Relaxed structures from a DFT study of the reaction MoCl5* → MoCl4* + Cl* on Si-terminated tetragonal MoSi2(112) precovered with 5.6 I per nm²

They can include metastable forms and reference structures, such as a clean host or a free molecule. Learned potentials proposed many of the starting structures, and made any amorphous part.

A slab (I7Mo24Si60), relaxed in rev-vdW-DF2 with the first 48 atoms held:
91
Lattice="12.8556 0 0 -3.222 9.6417 0 0 0 27.5" pbc="T T F"
Si 3.178 3.18 6
Si 9.606 3.18 6
Si -0.039 6.394 6
Si 6.389 6.394 6
Si 3.172 9.608 6
Si 9.6 9.608 6
Si 5.609 2.397 6.673
Si 12.036 2.397 6.673
Si 2.392 5.611 6.673
Si 8.82 5.611 6.673
Si -0.825 8.825 6.673
Si 5.603 8.825 6.673
Mo 1.581 1.583 7.321
Mo 8.009 1.583 7.321
Mo 4.793 4.797 7.321
Mo 11.22 4.797 7.321
Mo 1.576 8.011 7.321
Mo 8.004 8.011 7.321
Si 3.982 0.769 7.968
Si 10.41 0.769 7.968
Si 0.765 3.983 7.968
Si 7.193 3.983 7.968
Si 3.977 7.197 7.968
Si 10.404 7.197 7.968
Si 3.196 3.199 8.641
Si 9.624 3.199 8.641
Si -0.02 6.413 8.641
Si 6.407 6.413 8.641
Si 3.191 9.627 8.641
Si 9.619 9.627 8.641
Mo 5.597 2.385 9.289
Mo 12.024 2.385 9.289
Mo 2.38 5.599 9.289
Mo 8.808 5.599 9.289
Mo -0.836 8.813 9.289
Mo 5.591 8.813 9.289
Si 1.57 1.571 9.937
Si 7.997 1.571 9.937
Si 4.781 4.785 9.937
Si 11.209 4.785 9.937
Si 1.564 7.999 9.937
Si 7.992 7.999 9.937
Si 4 0.787 10.609
Si 10.428 0.787 10.609
Si 0.784 4.001 10.609
Si 7.212 4.001 10.609
Si 3.995 7.215 10.609
Si 10.423 7.215 10.609
Mo 6.404 6.381 11.25
Mo 3.184 9.619 11.236
Mo 9.618 9.632 11.247
Mo 3.19 3.199 11.277
Mo 9.605 3.2 11.27
Mo 0 6.398 11.29
Si 5.556 2.413 11.859
Si 12.049 2.408 11.862
Si 2.375 5.625 11.92
Si 8.817 5.606 11.865
Si -0.819 8.824 11.864
Si 5.577 8.838 11.882
Si 8.106 1.533 12.635
Si 4.881 4.769 12.595
Si 1.563 1.58 12.671
Si 7.992 7.997 12.732
Si 1.648 8.051 12.658
Si 11.231 4.788 12.769
Mo 3.986 0.773 13.149
Mo 10.463 0.79 13.122
Mo 10.404 7.231 13.101
Mo 0.8 3.968 13.216
Mo 4.062 7.232 13.164
Mo 7.252 4.037 13.255
Si 6.439 6.367 13.813
Si -0.155 6.677 13.801
Si 9.577 9.565 13.829
Si 3.129 2.976 13.943
Si 9.662 3.126 13.856
Si 6.174 1.729 14.064
Si 3.064 5.288 14.298
Si -0.733 2.297 14.471
Si 9.158 5.514 14.462
Si 6.006 8.656 14.485
Si -0.974 9.07 14.503
Si 2.932 9.074 14.503
I 0.735 5.291 15.858
I 6.455 3.391 16.009
I 6.389 8.366 16.944
I 11.919 2.183 16.975
I 9.389 5.529 16.956
I 2.526 8.895 16.969
I -1.287 9.004 16.985
